r2SCAN meta-GGA predicts that VRh₆Ir (No. 123) has a bare conduction-electron plasma energy Ep of 6.11 eV, a lowest principal unscreened plasma frequency of 5.97 eV, a lowest plasmon energy of 9.34 eV, a −ε′/ε″ (633 nm) of 0.57, an αs (opaque sample) of 22 % and a daylight transmittance of a 10 nm film of 7 %. r2SCAN meta-GGA gives SrAg8In4 (I4/mmm) a bare conduction-electron plasma energy Ep of 5.49 eV, a lowest principal unscreened plasma frequency of 4.96 eV, a lowest plasmon energy of 8.00 eV, a −ε′/ε″ (633 nm) of 1.4, an αs (opaque sample) of 25 % and a daylight transmittance of a 10 nm film of 30 %. r2SCAN meta-GGA predicts that Zr₄Au₃ (No. 139) has a bare conduction-electron plasma energy Ep of 3.75 eV, a lowest principal unscreened plasma frequency of 3.12 eV, a lowest plasmon energy of 13.49 eV, an αs (opaque sample) of 43 %, a daylight transmittance of a 10 nm film of 20 % and a bandwidth of hyperbolic dispersion of 0.00 eV. r2SCAN meta-GGA predicts that W₂Mo₃Si₃ (No. 72) has a bare conduction-electron plasma energy Ep of 3.48 eV, a lowest principal unscreened plasma frequency of 3.37 eV, a lowest plasmon energy of 23.05 eV, an αs (opaque sample) of 38 %, a daylight transmittance of a 10 nm film of 20 % and a bandwidth of hyperbolic dispersion of 0.00 eV. r2SCAN meta-GGA predicts that NiS (P63/m) has a bare conduction-electron plasma energy Ep of 3.03 eV, a lowest principal unscreened plasma frequency of 2.45 eV, a lowest plasmon energy of 19.48 eV, a −ε′/ε″ (633 nm) of 0.54, an αs (opaque sample) of 39 % and a daylight transmittance of a 10 nm film of 39 %. r2SCAN meta-GGA predicts that Sc₄P₃S (No. 65) has a bare conduction-electron plasma energy Ep of 4.10 eV, a lowest plasmon energy of 18.18 eV, an αs (opaque sample) of 61 %, a daylight transmittance of a 10 nm film of 41 %, a bandwidth of hyperbolic dispersion of 0.00 eV and an average imaginary part of the interband relative permittivity (800–2500 nm) of 2.8. r2SCAN meta-GGA gives Rh₆In₂Sn₃B₂ (No. 189) a bare conduction-electron plasma energy Ep of 3.62 eV, a lowest principal unscreened plasma frequency of 3.35 eV, a lowest plasmon energy of 14.66 eV, a −ε′/ε″ (633 nm) of 0.05, an αs (opaque sample) of 45 % and a daylight transmittance of a 10 nm film of 29 %. r2SCAN meta-GGA predicts that Ni₂Pd₂Zn₃ (No. 166) has a bare conduction-electron plasma energy Ep of 5.19 eV, a lowest principal unscreened plasma frequency of 4.96 eV, a lowest plasmon energy of 12.49 eV, a −ε′/ε″ (633 nm) of 0.48, an αs (opaque sample) of 36 % and a daylight transmittance of a 10 nm film of 29 %.